{"compound": "Nb14MoZn", "space_group": "P4/mmm", "method": "r2SCAN", "average Bader volume of Nb [Å³]": 17.6, "average Bader volume of Mo [Å³]": 19.0, "average Bader volume of Zn [Å³]": 17.2}
{"compound": "Cs₂IrF₇", "space_group": "C2/c, monoclinic", "method": "r2SCAN", "average Bader volume of Cs [Å³]": 34.8, "average Bader volume of Ir [Å³]": 10.5, "average Bader volume of F [Å³]": 14.7}
{"compound": "Ba₂Pt₄InGa₃", "space_group": "P-4m2, tetragonal", "method": "r2SCAN", "average Bader volume of Ba [Å³]": 24.2, "average Bader volume of Pt [Å³]": 26.0, "average Bader volume of In [Å³]": 19.1, "average Bader volume of Ga [Å³]": 15.5}
{"compound": "C₂H₁₀AlN", "space_group": "P2₁/c, monoclinic", "method": "r2SCAN+rVV10", "average Bader volume of N [Å³]": 11.4, "average Bader volume of H [Å³]": 9.0, "average Bader volume of Al [Å³]": 5.2, "average Bader volume of C [Å³]": 9.4}
{"compound": "NiBi₃", "space_group": "Pnma, orthorhombic", "method": "r2SCAN+rVV10", "average Bader volume of Ni [Å³]": 13.3, "average Bader volume of Bi [Å³]": 30.4}
{"compound": "Cs₃SrPu₂Br₉", "space_group": "P-3m1, trigonal", "method": "r2SCAN+U", "average Bader volume of Cs [Å³]": 46.1, "average Bader volume of Sr [Å³]": 18.8, "average Bader volume of Pu [Å³]": 24.4, "average Bader volume of Br [Å³]": 46.0}
{"compound": "FeRh₃Ga₂", "space_group": "P4/mmm, tetragonal", "method": "r2SCAN", "average Bader volume of Fe [Å³]": 10.2, "average Bader volume of Rh [Å³]": 16.3, "average Bader volume of Ga [Å³]": 10.8}
{"compound": "KSrB12", "space_group": "Fm-3m", "method": "r2SCAN", "average Bader volume of K [Å³]": 16.0, "average Bader volume of Sr [Å³]": 16.8, "average Bader volume of B [Å³]": 9.6}